polar orthorhombic (Pca21) HfO₂ with Ce on 12.5% of the cation sites (stress-free, one quasi-random Hf28Ce4O64 cell) was studied in HSE06 hybrid DFT (remark: not checked against measurements), where its a equals 5.286 Å, its b-axis lattice constant equals 5.084 Å and its lattice constant c equals 5.117 Å. SnO2 (P42/mnm) with Br on 3.12% of the O sites (1.7×10²¹ cm⁻³) (periodic array of neutral dopants, at the undoped r2SCAN lattice, site symmetry m, no spin-orbit coupling) was studied in TASK on r2SCAN geometries (remark: not checked against measurements; another form is close in energy, and other methods may prefer it), where its E_F − E_C (rigid-band approximation, undoped host at the same electron concentration) equals 1.494 eV and its DOS at the Fermi level in the rigid-band approximation (undoped host, same electron density) equals 2.3e+21 per eV per cm³. Within transition-state theory on ωB97M(2)//PBE0-D3(BJ), the gas-phase reaction Ru(thd)2(CO)2 + NH3 → Ru(NH2)(thd)(CO)2 + Hthd (thd: 2,2,6,6-tetramethyl-3,5-heptanedionato) (remark: not checked against measurements; the saddle lies below the separated products; the barrier from the reactants' complex may be much higher) is found to have a log10 k_eff (s⁻¹) per molecule at 100 Pa co-reactant pressure and 200 °C of -13.5, a log10 k_eff (s⁻¹) per molecule at 100 Pa co-reactant pressure and 300 °C of -10.7 and a log10 k_eff (s⁻¹) per molecule at 100 Pa co-reactant pressure and 400 °C of -8.8. H at an interstitial site next to H at an interstitial site (Hᵢ–Hᵢ) in alpha-Al₂O₃ (charge -1, spin 1/2, about C1 symmetry) was studied in DD-PBE0 on HSE06 geometries (remark: this charge is never the stable one), where its total spin population on the Al atoms equals 0.01 electrons, its total spin population on the H atoms equals 0.67 electrons and its total spin population on the O atoms equals 0.32 electrons. Within ωB97M-V//r2SCAN+rVV10, the reaction La* + 3 F* + HBr(g) → La vacancy + LaF2Br(g) + HF(g) at a top La atom (originally bonded to 9 F) on LaF₃ (0001) (1.33 nm² cell) (remark: r2SCAN+rVV10 missed its lab check on which materials etch) is found to have a ΔE_rxn per atom removed (overall reaction) of 6.41 eV. The reaction SiH2(g) + H* → SiH3* (insertion in a surface bond) at a surface C atom at a step's edge on stepped H-terminated 4H-SiC(0001) surface with bilayer-high steps (2.62 nm² cell) was studied in r2SCAN+rVV10, where its TS distance between the Si and C atoms that become bonded equals 2.35 Å, its TS distance between the Si and H atoms that become bonded equals 1.52 Å, its TS bond length of the C–H bond that is cleaved equals 1.57 Å and its lower bound on the imaginary frequency of the transition state equals 1113 cm^-1. the reaction CH3C* → CH2C* + H* on Si-terminated HfSi(210) (axes b < c < a) was studied in rev-vdW-DF2 (remark: not checked against measurements), where its reaction energy for separately adsorbed reactants and products equals 0.21 eV. Hf_Si in CoSi(100) (Co/Si-terminated, site depth 0.6 Å) was studied in rev-vdW-DF2 (remark: this method missed its lab check on pure metals; the clean slab may be magnetic), where its E_f(Hf_Si) with respect to solid Hf and Si equals 0.22 eV. Within PBEsol ΔSCF on HSE06+D3(BJ) geometries, an O atom (bonded to 2 Al at 1.69 to 1.72 Å with an angle of 117°; 1.7 Å into the amorphous Al2O3 from the interface) in a stack of amorphous Al2O3 on monolayer WSe2 (remark: atoms' shifts narrowly missed their lab check; one small model of the interface) is found to have an O 1s core-level shift with respect to the mean binding energy in the a-Al₂O₃ interior of -1.72 eV, an O 1s binding-energy shift in the initial-state approximation, referenced to the mean line inside the amorphous Al₂O₃ layer of -1.44 eV and a final-state part of the O 1s CLS (vs. a-Al₂O₃ interior mean) of -0.28 eV. the gas-phase reaction Al(CH3CH(CH2)CH3)2(CH3) → Al(CH3CH(CH2)CH3)2 + CH3 was studied in RPBE//PBE0-D3(BJ) (remark: not checked against measurements), where its Δ_rH(298 K) equals 307.3 kJ/mol. Within RPBE, the Σ51 (551)[1-10] symmetric tilt grain boundary in fcc Ir (remark: the same calculation in r2SCAN missed its lab check) is found to have a grain boundary energy of 1.362 J m⁻². a free-standing (101) film of 8 cation layers cut from polar orthorhombic (Pca21) Hf0.5Zr0.5O2 (polar axis c, Hf and Zr in alternate planes, at -3% biaxial strain, with 1 × (OH⁻ added on the positive face and H⁺ added on the negative face) per 35 Å² cell) was studied in one-shot HSE06 on r2SCAN+rVV10 orbitals and geometries (remark: not checked against measurements; sensitive to the arrangement of H; the k-mesh can miss a band edge), where its ionisation potential at the positive polar surface equals 6.93 eV, its ionisation potential at the negatively polarised face equals 6.93 eV, its EA of the positively polarized surface equals 1.58 eV, its electron affinity (EA) on the face with negative polarisation charge equals 1.58 eV and its calculated electronic band gap (counting any surface states) equals 5.3 eV. Within r2SCAN ΔSCF on r2SCAN+rVV10 geometries, a C atom (in C3H9HfNO; bonded to 3 H and N) of the adsorbed product of the step (O)2Hf(NEtMe)2* + H2O → (O)2Hf(NEtMe)(OH)* + HNEtMe (earlier: Hf(NEtMe)4 binds at O-H and loses NEtMe as HNEtMe, then the grafted group loses NEtMe as HNEtMe to another O-H) on hydroxylated monoclinic HfO2(-111), with 2.3 terminal OH and 2.3 bridging OH per nm² (coverage 0.76 per nm²) (remark: its lab check passed, but had no case like this; the product may have lower forms) is found to have a binding energy E_b of the carbon 1s level with respect to the vacuum level of the surface without adsorbates (calibrated to one measured line) of 290.61 eV. the gas-phase reaction OsCp2 + NH3 → OsCp(NH2) + CpH was studied in ωB97M(2)//PBE0-D3(BJ) (remark: not checked against measurements), where its ΔH_rxn at 298 K equals 319.7 kJ/mol. the gas-phase reaction Si(OiPr)4 → SiH(OiPr)3 + Me2CO was studied in ωB97M(2)//PBE0-D3(BJ) (remark: not checked against measurements), where its enthalpy of activation at 298 K (one step) equals 296.7 kJ/mol. Within r2SCAN meta-GGA, an In atom (neighbours O at 2.05, 2.06, 2.10, 2.23 and 2.25 Å; nearest metal In at 3.24 Å; 4.91 Å from the defect) at an O vacancy (charge +1; the missing O was bonded to 2 Ga and 1 Zn; nearest metals Ga at 1.6 Å, Zn at 1.7 Å, Ga at 2.1 Å, Zn at 3.6 Å and Zn at 3.6 Å) in amorphous InGaZnO₄ quenched at 3 K/ps (remark: a learned potential made the glass; this form is never the stable one in HSE06) is found to have a l = 0 component of the spin population in the atom's PAW augmentation sphere of 0.002 electrons, an α minus β p-electron population in the atom's PAW sphere of 0.001 electrons and a l = 2 spin population in the atom's PAW augmentation sphere of 0.000 electrons.